Computed values

Calculations on the reaction WF6 → WF5* + F* at a full inhibitor layer of acetic acid (bound by AcOH + OH* → C2H3O2* + H2O; 3.4 per nm²) on a-SiO2 with a surface OH coverage of 4.1 per nm² (1.45 nm² cell, gas at 10 Pa) with transition-state theory on optB88-vdW//r2SCAN+rVV10 (remark: not checked against measurements; one patch of a glass that a learned potential made; the slab has a lower form; with estimated vibrations) yield a log10 of the rate constant from the adsorbed state in s⁻¹ at 400 °C of 2.5.

With transition-state theory on HSE06-D3(BJ)//r2SCAN+rVV10, we obtain for the reaction MoCl5 → MoCl4* + Cl* (opening one of the surface's Si-N bonds) on amorphous Si3N4 surface with 4.3 F atoms and 4.3 NH groups per nm² (1.16 nm² cell, gas at 10 Pa) (remark: r2SCAN+rVV10 missed its lab check on sticking probabilities; its edge-sharing tetrahedra may be unusually reactive; one patch of a glass that a learned potential made; the slab has a lower form; with estimated vibrations) a log10 of the rate constant from the adsorbed state in s⁻¹ at 250 °C of 8.9.

With transition-state theory on ωB97M-V//r2SCAN+rVV10, we obtain for the reaction HfCl4 → HfCl3* + Cl* at a full inhibitor layer of benzenethiol (bound by PhSH + OH* → C6H5S* + H2O; 4.2 per nm²) on a-HfO2 with a surface OH coverage of 6.7 per nm² (1.19 nm² cell, gas at 10 Pa) (remark: not checked against measurements; one patch of a glass that a learned potential made; with estimated vibrations) a log10 of the rate constant from the adsorbed state in s⁻¹ at 250 °C of 3.5.

Calculations on the reaction AlMe3 → AlMe2* + Me* (AlMe3 = trimethylaluminium) at a full inhibitor layer of bis(dimethylamino)dimethylsilane (bound by SiMe2(NMe2)2 + H* → SiC4H12N* + C2H7N; 1.8 per nm²) on a-Al2O3 with a surface OH coverage of 7.2 per nm² (1.11 nm² cell, gas at 10 Pa) with transition-state theory on optB88-vdW//r2SCAN+rVV10 (remark: not checked against measurements; from a constrained structure, not a true saddle; one patch of a glass that a learned potential made; the slab has a lower form; the true top may be higher; with estimated vibrations) yield a log10 of the rate constant from the adsorbed state in s⁻¹ at 250 °C of -1.2.

Calculations on the reaction Mo(NtBu)2(NMe2)2 → Mo(NtBu)2(NMe2)* + NMe2* (Mo(NtBu)2(NMe2)2 = bis(tert-butylimido)bis(dimethylamido)molybdenum) at a full inhibitor layer of aniline (bound by aniline → C6H6N* + ½ H2; 2.0 per nm²) on clean (110) surface of tungsten (1.48 nm² cell, gas at 10 Pa) with transition-state theory on rev-vdW-DF2//r2SCAN+rVV10 (remark: not checked against measurements; an unconfirmed saddle; with estimated vibrations) yield a log10 of the rate constant from the adsorbed state in s⁻¹ at 250 °C of -1.5.

With transition-state theory on rev-vdW-DF2//r2SCAN+rVV10, we obtain for the reaction HfCp(NMe2)3 → Hf(C5H5)(NMe2)2* + NMe2* (HfCp(NMe2)3 = (cyclopentadienyl)tris(dimethylamido)hafnium) at a full inhibitor layer of butanal (bound by butanal → C4H7O* + ½ H2; 3.8 per nm²), less one molecule per cell, on bare Ru(0001) (1.57 nm² cell, gas at 10 Pa) (remark: not checked against measurements; from a constrained structure, not a true saddle; the inhibitors move aside, over an unknown barrier; the top may be a constrained point on the way into the layer; with estimated vibrations) a log10 of the rate constant from the adsorbed state in s⁻¹ at 250 °C of -2.2.